First-principles data

- tetragonal Ni-Ir-Pt compound Ni₁₂IrPt₃ in P4/mmm, tetragonal: r2SCAN + SOC iridium orbital moment m_orb for S ∥ c 0.180 Bohr magnetons, Ir orbital magnetic moment (spin quantization axis along a) 0.181 Bohr magnetons